Simulation summary

tetragonal molybdenum disilicide (001)/rhombohedral Bi₄Te₃(01-15) | r2SCAN+rVV10 (remark: this method failed a lab check: work of separation) | W_sep 1.22 J m-2
orthorhombic Ta₅B₆(111)/hexagonal SrAgP(10-10) | r2SCAN+rVV10 (remark: this method failed a lab check: work of separation) | W_sep 2.27 J m-2
cubic copper(111)/orthorhombic magnesium silicon nitride (100) | r2SCAN+rVV10 (remark: this method failed a lab check: work of separation) | W_sep 1.82 J m-2
cubic zinc gallate (110)/cubic magnesium orthogermanate (110) | r2SCAN+rVV10 | W_sep 4.23 J m-2 | minimum distance across the interface d_min 1.77 angstrom | dipole potential step across the interface 0.446 eV
orthorhombic Pt₃Ge₂(100)/orthorhombic niobium monoboride (010) | r2SCAN+rVV10 | W_sep 4.73 J m-2 | minimum distance across the interface d_min 2.33 angstrom | V_CPD 0.936 eV
tetragonal VNi₃(112)/cubic gallium nitride (110) | r2SCAN+rVV10 (remark: this method failed a lab check: work of separation) | W_sep 3.22 J m-2
cubic ruthenium aluminide (110)/cubic indium phosphide (110) | r2SCAN+rVV10 (remark: this method failed a lab check: work of separation) | W_sep 2.54 J m-2
orthorhombic nickel germanide (001)/cubic NdCd(100) | r2SCAN+rVV10 | W_sep 3.25 J m-2 | minimum distance across the interface d_min 2.84 angstrom | V_CPD 1.74 eV
cubic lead(111)/rhombohedral Bi₄Se₃(0001) | r2SCAN+rVV10 | W_sep 0.552 J m-2 | minimum distance across the interface d_min 3.32 angstrom | V_CPD -0.733 eV
trigonal zirconium ditelluride (0001)/trigonal CaZn₂As₂(0001) | r2SCAN+rVV10 (remark: this method failed a lab check: work of separation) | W_sep 0.585 J m-2
cubic cadmium telluride (100)/monoclinic CuNbO₃(110) | r2SCAN+rVV10 | W_sep 0.599 J m-2 | minimum distance across the interface d_min 2.28 angstrom | dipole potential step across the interface -0.600 eV
rhombohedral thallium antimony telluride (11-20)/hexagonal molybdenum ditelluride (0001) | r2SCAN+rVV10 | W_sep 0.314 J m-2 | minimum distance across the interface d_min 3.45 angstrom | dipole potential step across the interface -0.0784 eV
monoclinic copper germanium sulfide (010)/titanium dioxide (101) [I4₁/amd] | r2SCAN+rVV10 | W_sep 0.977 J m-2 | minimum distance across the interface d_min 1.83 angstrom | dipole potential step across the interface -0.0119 eV
P4/mmm FeNi(101) on R-3m GeSb2Te4(0001) | r2SCAN+rVV10 (remark: this method failed a lab check: work of separation) | W_sep 1.42 J m-2
tetragonal indium(001)/orthorhombic Ru₂Si(001) | r2SCAN+rVV10 | W_sep 2.35 J m-2 | minimum distance across the interface d_min 2.58 angstrom | V_CPD -0.667 eV
Pm-3m SmRh(100) on Pbca PdS2(001) | r2SCAN+rVV10 (remark: this method failed a lab check: work of separation) | W_sep 2.01 J m-2
orthorhombic silver selenate (001)/tetragonal Ba₂ZrO₄(001) | r2SCAN+rVV10 | W_sep 0.659 J m-2 | minimum distance across the interface d_min 2.11 angstrom | dipole potential step across the interface 1.69 eV
orthorhombic lanthanum scandate (100)/cubic silicon(110) | r2SCAN+rVV10 | W_sep 1.84 J m-2 | minimum distance across the interface d_min 1.73 angstrom | dipole potential step across the interface -1.87 eV
tetragonal trinickel phosphide (110)/cubic Ti₃InN(100) | r2SCAN+rVV10 | W_sep 3.70 J m-2 | minimum distance across the interface d_min 2.02 angstrom | V_CPD 1.24 eV
hafnium(0001)/tantalum hemicarbide (01−12) (anti-CdI2 type) | r2SCAN+rVV10 | W_sep 4.07 J m-2 | adhesion work (no more than twice the surface energy of the metal) 4.07 J m-2 | contact angle 28.3 degrees | interface distance d_int 1.95 angstrom
orthorhombic zirconia(100)/cubic potassium iodide (100) | r2SCAN+rVV10 | W_sep 0.404 J m-2 | minimum distance across the interface d_min 2.89 angstrom | dipole potential step across the interface 1.15 eV
Fm-3m Pt(110) on P21/m Y2S3(10-1) | r2SCAN+rVV10 (remark: this method failed a lab check: work of separation) | W_sep 1.53 J m-2
tetragonal Ti₃Ge(110)/cubic gallium antimonide (110) | r2SCAN+rVV10 (remark: this method failed a lab check: work of separation) | W_sep 1.92 J m-2
Pm-3m LaSn3(100) on Fm-3m ThP(100) | r2SCAN+rVV10 | W_sep 1.40 J m-2 | minimum distance across the interface d_min 2.53 angstrom | V_CPD 0.610 eV
cubic copper(100)/tetragonal Hf₃Te₂(001) | r2SCAN+rVV10 | W_sep 1.08 J m-2 | minimum distance across the interface d_min 2.72 angstrom | V_CPD 0.476 eV
cubic ruthenium aluminide (110)/rhombohedral Mo₃Te₄(10-11), fit 2 | r2SCAN+rVV10 | W_sep 1.72 J m-2 | minimum distance across the interface d_min 2.44 angstrom | V_CPD -0.235 eV
monoclinic arsenic triselenide (010)/cubic indium phosphide (100), fit 2 | r2SCAN+rVV10 | W_sep 0.437 J m-2 | minimum distance across the interface d_min 2.87 angstrom | dipole potential step across the interface -0.251 eV
orthorhombic YGe₃(010)/hexagonal ruthenium(0001), fit 2 | r2SCAN+rVV10 | W_sep 4.21 J m-2 | minimum distance across the interface d_min 2.48 angstrom | V_CPD -0.161 eV
cubic PrMg₂(111)/hexagonal vanadium diboride (10-11) | r2SCAN+rVV10 | W_sep 2.66 J m-2 | minimum distance across the interface d_min 2.35 angstrom | V_CPD -1.47 eV
cubic zinc diselenide (100)/rhombohedral Ca₂PI(10-14) | r2SCAN+rVV10 | W_sep 0.909 J m-2 | minimum distance across the interface d_min 2.29 angstrom | dipole potential step across the interface 1.25 eV
4H silicon carbide (11-20)/cubic potassium bromide (100) | r2SCAN+rVV10 | W_sep 0.432 J m-2 | minimum distance across the interface d_min 2.45 angstrom | dipole potential step across the interface 1.67 eV
orthorhombic Hf₃AlN(021)/rhombohedral indium borate (10-11) | r2SCAN+rVV10 (remark: this method failed a lab check: work of separation) | W_sep 3.11 J m-2